DFT results

Calculations on cyclo[C(CHCH)CHCHCHCH]* + O* → cyclo[C(CHC)CHCHCHCH]* + OH* on Ru(0001) with optB88-vdW//rev-vdW-DF2 (remark: the same calculation in rev-vdW-DF2 missed its lab check) yield an activation energy Ea (reference: reactants adsorbed separately) of 1.50 eV.
Calculations on the reaction TaBr5* + AlI3* → AlBrI3* + TaBr4* on the Al-terminated Al3Ta(110) surface with optB88-vdW//rev-vdW-DF2 (remark: the same calculation in rev-vdW-DF2 missed its lab check; further bonds break past the saddle) yield an activation energy Ea (reference: reactants adsorbed separately) of 0.68 eV.
With rev-vdW-DF2, we obtain for the reaction CCHCHCO* + O* → CCCHCO* + OH* on W(110) (remark: this method missed its lab check; the barrier may be too low, as DFT didn't follow the whole path) an activation energy Ea (reference: reactants adsorbed separately) of 2.17 eV.
Calculations on Rh(acac)2(ad) + H(ad) → Rh(acac)(ad) + acacH(ad) on the (111) face of rhodium (Hacac: acetylacetone (enol), acac: acetylacetonate) with RPBE//rev-vdW-DF2 (remark: only an estimate, as no saddle converged) yield an activation energy Ea (reference: reactants adsorbed separately) of 1.09 eV.
With rev-vdW-DF2, we obtain for the reaction MoH2Cp2* + H* → MoHCp2* + H2* on Mo(110) precovered with 11.4 H per nm² (1.75 nm² cell) (remark: this method missed its lab check on clean surfaces' barriers; an adsorbed state may be short-lived; the barrier may be far too high, as the path may not begin at the reactant's lowest pose) an activation energy Ea (reference: reactants adsorbed separately) of 3.10 eV.
With optB88-vdW//rev-vdW-DF2, we obtain for the reaction Ir(EtCp)* + H* → Ir* + EtCpH* on Ir(111) (EtCpH: 1-ethylcyclopentadiene) (remark: the same calculation in rev-vdW-DF2 missed its lab check; the path may rise further; only an estimate, as no saddle converged) an activation energy Ea (reference: reactants adsorbed separately) of 1.87 eV.
Calculations on NH* + O* → OH* + N* on NiAl (110), mixed Al–Ni terminated surface with rev-vdW-DF2 (remark: this method missed its lab check) yield an activation energy Ea (reference: reactants adsorbed separately) of 1.64 eV.
Calculations on the elementary step CH2C* + O* → CHC* + OH* on Ni(111) with r2SCAN+rVV10//rev-vdW-DF2 (remark: the same calculation in rev-vdW-DF2 missed its lab check) yield an activation energy Ea (reference: reactants adsorbed separately) of 1.30 eV.
With rev-vdW-DF2, we obtain for the surface reaction MoNCl3(ads) + H(ads) → MoNCl2(ads) + HCl(ads) on Mo/N-terminated β-Mo2N(001) (remark: this method missed its lab check; the program warned about an electronic state; only an estimate, as no saddle converged) an activation energy Ea (reference: reactants adsorbed separately) of 2.25 eV.
Calculations on the surface reaction Al(CH3)2Cl(ads) + ScI3(ads) → Al(CH3)2ClI(ads) + ScI2(ads) on Al/Sc-terminated Al3Sc(111) with optB88-vdW//rev-vdW-DF2 (remark: the same calculation in rev-vdW-DF2 missed its lab check; only an estimate, as no saddle converged) yield an activation energy Ea (reference: reactants adsorbed separately) of 1.38 eV.
With r2SCAN+rVV10//rev-vdW-DF2, we obtain for the reaction Ti(CH3CH(CH3)O)(NH2)* + H* → Ti(NH2)* + CH3CH(CH3)OH* on N/Ti-terminated TiN(100) (remark: the same calculation in rev-vdW-DF2 missed its lab check) an activation energy Ea (reference: reactants adsorbed separately) of 2.55 eV.
With RPBE//rev-vdW-DF2, we obtain for the reaction AlH3* + CuCl* → AlH3Cl* + Cu* on Cu(111) (remark: a lower path, on which other bonds change too, may exist; further bonds break past the saddle) an activation energy Ea (reference: reactants adsorbed separately) of 0.32 eV.
Calculations on the H2O* + Cl* -> HCl* + OH* step on the Al-terminated θ-CuAl2(001) slab with RPBE//rev-vdW-DF2 (remark: a lower minimum lies just before the saddle) yield an activation energy Ea (reference: reactants adsorbed separately) of 0.77 eV.
Calculations on the reaction Al(CH3CH(CH2)CH3)2* + TiCpCl3* → Al(CH3CH(CH2)CH3)2Cl* + TiCpCl2* on Al-terminated γ-TiAl(110) with RPBE//rev-vdW-DF2 (remark: may include the slab's own magnetism; only an estimate, as no saddle converged) yield an activation energy Ea (reference: reactants adsorbed separately) of 0.92 eV.
With RPBE//rev-vdW-DF2, we obtain for the reaction Ru(acac)2(CO)2* + H* → Ru(acac)(CO)2* + Hacac* on Al-terminated RuAl(100) (Hacac: acetylacetone (enol), acac: acetylacetonate) (remark: the barrier may be too low, as DFT didn't follow the whole path; the barrier may be far too high, as the path may not begin at the reactant's lowest pose; only an estimate, as no saddle converged) an activation energy Ea (reference: reactants adsorbed separately) of 1.26 eV.
With RPBE//rev-vdW-DF2, we obtain for the reaction TiBr4* + SiCl3* → TiBr3* + SiBrCl3* on Si-terminated TiSi(210) (axes b < c < a) (remark: close to its periodic image, so may depend on the cell's size; a lower path, on which other bonds change too, may exist; the barrier may be too low, as DFT didn't follow the whole path) an activation energy Ea (reference: reactants adsorbed separately) of 2.07 eV.
Calculations on the elementary step CH3C* + O* → CH2C* + OH* on Pt(111) with rev-vdW-DF2 (remark: this method missed its lab check) yield an activation energy Ea (reference: reactants adsorbed separately) of 1.50 eV.
With rev-vdW-DF2, we obtain for the surface reaction MoBr4_ads + H_ads → MoBr3_ads + HBr_ads on Si-terminated Mo3Si(110) (remark: this method missed its lab check; probably too high; only an estimate, as no saddle converged) an activation energy Ea (reference: reactants adsorbed separately) of 1.22 eV.
With rev-vdW-DF2, we obtain for the reaction Al(C2H5)3I* + TiI3* → Al(C2H5)2I* + Ti(C2H5)I3* on the Al-terminated Al3Ti(110) surface (remark: this method missed its lab check; the barrier may be too low, as DFT didn't follow the whole path) an activation energy Ea (reference: reactants adsorbed separately) of 0.58 eV.
With r2SCAN+rVV10//rev-vdW-DF2, we obtain for the surface reaction Ti(CH3)Cl3* + SiH3* ⟶ Ti(CH3)Cl2* + SiH3Cl* on the Si-terminated C54-TiSi2(111) slab (remark: the same calculation in rev-vdW-DF2 missed its lab check) an activation energy Ea (reference: reactants adsorbed separately) of 1.07 eV.